Simulation summary

Q: What does DD-r²SCANH give for zinc-blende MgSe [F$\bar{4}$3m] ((111) plane strained biaxially by +1.5%)?
A: The calculated smallest direct gap is 4.266 eV.
As measured, unstrained MgSe (zincblende, F-43m) has a band gap of 4.0 eV.

Task: estimate the PET-OMAD-S (machine-learned potential) result for Cl$_{6}$Li$_{2}$RbY [R$\bar{3}$].
Answer: volume 28.3 Å³/atom

Q: What does HISS give for AlMoN$_{2}$Ti$_{2}$ [Imm2] (pressurized to 8 GPa) (remark: doubtful: the cell may not be fully relaxed)?
A: The density of states within about 0.2 eV of the Fermi level is 0.460 states/eV per atom.

Task: estimate the WC result for CsI$_{3}$K$_{2}$ [P$\bar{3}$m1].
Answer: formation energy -1.83 eV/atom

Q: What does r²SCAN+D3(BJ)-ATM give for F$_{6}$IRb [R$\bar{3}$]?
A: The volume is 16.5 Å³/atom.

Task: estimate the MS2 result for Pb$_{6}$SSe$_{3}$Te$_{2}$ [Pmm2] (remark: doubtful).
Answer: electron effective mass 0.15 m_e

Task: estimate the HSE06 result for HfNiSi2 [P4/nmm] (remark: without LO-TO splitting).
Answer: highest zone-center phonon 383 cm-1

Task: estimate the PBEsol+SOC result for NaYO2 [R3m].
Answer: calculated band gap 3.88 eV

Task: estimate the HSE06 result for rhombohedral Ba$_{2}$BiO$_{6}$Sb.
Answer: calculated smallest direct gap 3.853 eV

Task: estimate the r2SCAN result for As$_{2}$In$_{3}$P [P6$_{3}$mc] (remark: without LO-TO splitting).
Answer: highest zone-center phonon 326 cm-1

Q: What does r2SCAN give for AgPdZr$_{4}$ [P4/mmm]?
A: The density of states within about 0.4 eV of the Fermi level is 0.578 states/eV per atom.

Task: estimate the PBEsol result for Cd$_{2}$MnSe$_{3}$ [P6$_{3}$mc] (remark: not the ground state).
Answer: elastic constant C44 12.09 GPa, largest spin moment on one atom 4.323 μB, Poisson's ratio (Hill average) 0.379, longitudinal speed of sound in a polycrystal 3.671 km/s, transverse speed of sound in a polycrystal 1.623 km/s and elastic Debye temperature 182.1 K